DFT results

When InN₂Sc (space group R3̄m, no. 166) (at 10 GPa) is calculated with DSH, the calculated E_gap is 3.42 eV.
When AgAuS₂ (space group C2/m, no. 12) (-1% uniaxial strain along [100]) is calculated with r²SCAN, the density of states N(E) averaged over approximately EF ± 0.2 eV is 0.102 states/eV per atom.
When Nb₄Ti (space group R3̄m, no. 166) is calculated with WC, the density of states N(E) averaged over approximately EF ± 0.2 eV is 1.538 states/eV per atom.
We ran PET-OMAD-S (machine-learned potential) on Al₂MoRu₃ (space group P4/mmm, no. 123) and found that its average volume per atom is 13.6 Å³/atom.
We ran GGA-PBEsol on GaHf₂N (space group P6₃/mmc, no. 194) and found that its density of states N(E) averaged over approximately EF ± 0.2 eV is 0.296 states/eV per atom, its G_VRH is 106.6 GPa, its modulus of elasticity (Hill average) is 264.8 GPa, its stiffness matrix element C11 is 308.7 GPa, its stiffness matrix element C12 is 94.70 GPa and its stiffness matrix element C13 is 115.4 GPa.
When AgCsF₆Pb (space group P312, no. 149) is calculated with r²SCAN+SOC, the formation enthalpy is -2.13 eV/atom.
We ran rVV10 on XeF2 (space group I4/mmm) (at 4 GPa) and found that its calculated E_gap is 1.80 eV.
When Ge₂O₆Zr (space group Cm, no. 8) is calculated with GGA-PBEsol (remark: doubtful), the electron effective mass m* is 0.84 m0.
We ran rMS-RPBEl on Au₃CaMg₂ (space group P4/mmm, no. 123) and found that its calculated E_gap is 0.00 eV.
We ran PET-OMat-S (machine-learned potential) on As₂MoNb (space group Imm2, no. 44) and found that its lowest zone-centre optic mode frequency (negative when imaginary) is 133.7 cm-1.
We ran r²SCAN on Cl₄I₂K₂Te (space group I4/m, no. 87) and found that its density ρ is 3.175 g/cm^3, its mean nearest-neighbour distance is 2.804 Å, its a-axis lattice constant is 7.634 Å, its unit-cell parameter c is 10.79 Å and its ⟨dNN⟩ (K site, 12-fold coordination) is 3.860 Å.
We ran HSE06 on Cd4SSeTe2 (space group P-42m) and found that its average volume per atom is 31.1 Å³/atom.
We ran PET-OMat-S (machine-learned potential) on TaFeIr2 (space group I-4m2) (remark: not the ground state) and found that its stiffness matrix element C44 is 152.4 GPa, its polycrystalline Poisson's ratio ν (Hill average) is 0.237, its longitudinal wave speed cL in a polycrystal is 4.528 km/s, its polycrystalline transverse sound velocity is 2.658 km/s and its elastic Debye temperature θD is 359.7 K.
We ran GGA-PBEsol on CrNbO₆Sr₂ (space group C2/m, no. 12) (+3% uniaxial strain along [010], other dimensions held) (remark: not the ground state) and found that its largest atomic spin magnetic moment is 2.362 Bohr magnetons, its energy relative to the unstrained structure is 9.898 meV atom⁻¹ and its uniaxial normal stress (compression negative) is 8.572 GPa.
When Hf2GeN (space group P63/mmc) is calculated with r²SCAN+rVV10, the average volume per atom is 15.0 Å³/atom.
When Br₅CaClMn (space group P1, no. 1) is calculated with r²SCAN+rVV10, the formation enthalpy is -1.58 eV/atom.